DFT results

Formula  System  Method  Remark  Result
surface reaction CCN_ads → CN_ads + C_ads at the Si-terminated (111) surface of CoSi2  -  harmonic transition-state theory on RPBE//rev-vdW-DF2  -  log10 of the rate constant of the forward reaction in s⁻¹ at 200 °C -1.7; log10 of the rate constant of the forward reaction in s⁻¹ at 300 °C 0.9; log10 of the rate constant of the forward reaction in s⁻¹ at 400 °C 2.7
reactant complex (RC) of the oxidative addition RhCl(CO)2(g) + SiH2Cl2(g) → Rh(SiH2Cl)Cl2(CO)2(g)  2S+1 = 1  ωB97X-D3(BJ)  -  interatomic distance R(Si-Cl) for the bond cleaved during the reaction 2.06 angstrom; Si-Cl Mayer bond order (bond broken by the reaction) 1.14; Rh–Si separation for the bond created by the reaction 2.31 angstrom; rhodium-silicon bond order from Mayer analysis for the bond that the reaction forms 0.81; Rh–Cl separation for the bond created by the reaction 3.55 angstrom; rhodium-chlorine bond order from Mayer analysis for the bond that the reaction forms 0.03
gaseous SiF2Cl2⁺  doublet, cation of: dichlorodifluorosilane  ωB97X-D3(BJ)  -  silicon–fluorine distance (centre to ligand) 1.542 angstrom; silicon–chlorine distance (centre to ligand) 2.052 angstrom; ∠Cl–Si–Cl 82 °; Cl–Si–F valence angle 114 °; ∠F–Si–F 115 °
monoclinic (P21/c) HfO2 with Al on 6.25% of the cation sites and Nb on 6.25% of the cation sites  clamped to the polar phase's (001) plane at -2% biaxial strain, in its own lowest orientation, one quasi-random Hf28Al2Nb2O64 cell  r²SCAN+rVV10  not checked against measurements  tr(ε^S)/3 (static, relative) 17.7; out-of-plane static permittivity at fixed strain, long axis along the film normal and twofold axis in plane 15.1; tr(ε∞)/3 4.68; minimum principal value of the static relative permittivity tensor at fixed strain 14.7; median principal value of the static relative permittivity tensor, constant strain 19.0; largest principal low-frequency dielectric constant, clamped (fixed strain) 19.3
bare Mo(110)  TaCl5 adsorbed on a full inhibitor layer of (dimethylamino)trimethylsilane (bound by SiMe3(NMe2) → SiC5H14N* + ½ H2; 2.0 per nm²), 1.54 nm² cell  r²SCAN+rVV10  -  shortest adsorbate–surface Cl–Mo distance (Cl of the adsorbate, Mo of the surface) 2.57 angstrom; Δz of the precursor's Ta from the undisturbed layer's top heavy atom, positive above it 0.1 angstrom; net Bader charge of the adsorbed molecule -0.86 e
interstitial O near the a-Al2O3/a-InGaZn4O7 interface  2.5 Å into the amorphous InGaZn4O7 from interface 2, bonded to 3 In at charge 0, bonded to 3 In at charge -2, Fermi level at the VBM of amorphous InGaZn4O7, against O2 molecules  HISS  one site in one model; not checked against measurements  ΔHf (q = -1) 3.54 eV
Σ13 (320)[001] symmetric tilt grain boundary in CsCl-type RhAl  -  DFT-r2SCAN  -  shortest aluminum-aluminum distance 2.59 angstrom; shortest Al–Rh interatomic distance 2.47 angstrom; shortest rhodium-rhodium distance 2.62 angstrom
gaseous AlHF2  name: difluorohydridoaluminium  B2GP-PLYP-D3(BJ)//ωB97X-D3(BJ)  not checked against measurements  adiabatic EA 0.47 eV; vertical photodetachment energy of the anion 1.47 eV
gas-phase dissociative ionization e⁻ + RuCpEt(CO)2 → RuCpEt(CO)⁺ + CO + 2 e⁻  -  r²SCAN-D4//ωB97X-D3(BJ)  not checked against measurements  0 K thermochemical threshold energy 8.82 eV
acid-mediated hydrolysis of the silicon–bromine bond by aqueous H3O⁺ on a halogen-etched silicon surface modeled as a SiH2(SiH3)–Br cluster  3 additional explicit water molecules, 1 M etchant, associative mechanism  ωB97M-V/SMD//B3LYP-D4  this method missed its lab check; no saddle was found, so a constrained structure stands in for it; probably too high, as the hydronium must stay beside the bond  ΔE_elec of TS1 (Si-O formation) vs. separated reactants -4.0 kJ/mol
β-Si3N4(0001) surface bearing 6.0 NH2 and 6.0 NH per nm², with adsorbed B2H6  non-dissociative adsorption, θ = 0.67 nm⁻²  r²SCAN+rVV10  not checked against measurements  ΔE_ads (negative means binding) -0.33 eV
surface-fluorinated β-Ga2O3(010), 11.6 F nm⁻²  reaction Ga(DME)* + 3 F* → Ga vacancy + GaF3(DME)(g) (DME = 1,2-dimethoxyethane) at a top Ga atom (originally bonded to 3 F and 2 O), surface area of 1.37 nm² per cell  ωB97M-V//r²SCAN+rVV10  not checked against measurements; the surface is metastable, as it has a lower form  energy change on desorption of the etch product 5.59 eV
gaseous acetone  C atom (bonded to 3 H and C; one of 2 alike), isolated molecule  RPBE ΔSCF on r²SCAN+rVV10 geometries  -  C 1s photoelectron peak position on a vacuum-referenced binding-energy scale calibrated with one experimental line 291.06 eV; ΔBE(C 1s) vs. gas-phase CH4 (reference C bonded to 4 H) 0.22 eV
an isolated pair of neutral O and Lu atoms  lowest electronic state found, head-on collision, by centre-of-mass energy  scalar-relativistic r²SCAN  not checked against measurements  distance of closest approach at 1000 eV 0.4711 angstrom; distance of closest approach at 3000 eV 0.3206 angstrom
theta-Al2O3  oxygen divacancy (v_O–v_O), ground-state configuration in each charge state  DD-r²SCAN  its two charges lie on unlike sites or axes; not checked against measurements  transition level (2+/0) above Ev 4.61 eV; pressure coefficient of ε(+2/0) − EV -17 meV/GPa; pressure derivative of the (+2/0) level depth below the conduction-band minimum 62 meV/GPa
SiClCH2CHCH2* → CH2CHCH2* + SiCl* on Si-terminated IrSi(011) (lattice parameters b < a < c)  -  harmonic transition-state theory on RPBE//rev-vdW-DF2  no saddle was found on the path  log10 of the rate constant of the forward reaction in s⁻¹ at 200 °C 10.0; log10 of the rate constant of the forward reaction in s⁻¹ at 300 °C 11.0; log10 of the rate constant of the forward reaction in s⁻¹ at 400 °C 11.7; log10(k_rev/s⁻¹) at 300 °C, per site at unit coverages 9.2